Within GGA-PBEsol, a Lu dopant on a Sc site (4-fold site) in Sc2CrC2 (#12) (substituted fraction x = 1/12) is found to have a mean density of states in a window of roughly ±0.4 eV centred on EF of 0.595 states/eV per atom. Within BEEF-vdW, an I dopant on a S site in Zr2PS2 (#166) (substituted fraction x = 1/14) is found to have a mean density of states in a window of roughly ±0.4 eV centred on EF of 0.338 states/eV per atom. Zn substituting for Al (next to 2 Co and 6 Ru) in Ru2CoAl3 (Fmmm) (1 in 12) was studied in r²SCAN+rVV10+SOC, where its mean density of states in a window of roughly ±0.4 eV centred on EF equals 0.657 states/eV per atom. Within r²SCAN, ScAg3Zn2 (#194) is found to have a mean density of states in a window of roughly ±0.4 eV centred on EF of 0.475 states/eV per atom. An Y dopant on a Ca site in CaNiO3 (#167) (substituted fraction x = 1/8) was studied in GGA-PBEsol, where its mean density of states in a window of roughly ±0.4 eV centred on EF equals 0.627 states/eV per atom. Within optB88-vdW, Au6Mg5Cu3 (#38) is found to have a mean density of states in a window of roughly ±0.4 eV centred on EF of 0.287 states/eV per atom. Within r²SCAN, a neutral Au vacancy (next to 9 Au and 3 In) in Au2Ag2In (R3m) (35-atom cell) is found to have a mean density of states in a window of roughly ±0.4 eV centred on EF of 0.313 states/eV per atom. Within HSE, neutral antisite Sn on the Nb sublattice (site 5 of 6) in Nb14PtSn (#65) (32-atom simulation cell) is found to have a mean density of states in a window of roughly ±0.4 eV centred on EF of 0.728 states/eV per atom. Within rMS-RPBEl, HfTiAl2 (#123) is found to have a mean density of states in a window of roughly ±0.4 eV centred on EF of 0.766 states/eV per atom. Within BEEF-vdW, Y2Pt3ZnGa4 (P-4m2) is found to have a mean density of states in a window of roughly ±0.4 eV centred on EF of 0.516 states/eV per atom. Within AM05, Ba2SnBiO6 (#225) is found to have a mean density of states in a window of roughly ±0.4 eV centred on EF of 0.110 states/eV per atom. A neutral Sc-on-Ca antisite in CaScSb (P4/nmm) (24-atom cell) was studied in GGA-PBEsol, where its mean density of states in a window of roughly ±0.4 eV centred on EF equals 1.007 states/eV per atom.